First-principles data

Crystal	Space group	Case	Method	Remark	Result
Cs2LiInCl6	P4/mmm	+3.6% uniaxial strain along [110]	HSE06@PBE	-	calculated E$_{gap}$ 2.25 eV
CoPtAl$_{2}$	P4/mmm	-	DFT (PBEsol)	doubtful: it includes the strain energy of another functional's geometry	ΔH$_{f}$ -0.77 eV per atom
WSiC$_{2}$	Cm	under biaxial strain of -2.4% in the (001) plane	DFT (PBEsol)	-	atomic volume 11.1 A^3/atom
In$_{2}$GaAsSb$_{2}$	Imm2	under biaxial strain of +1.2% in the (010) plane	r2SCAN meta-GGA	-	distance from In to its farthest first-shell neighbor 2.843 Å; strain perpendicular to the (010) plane -0.692 %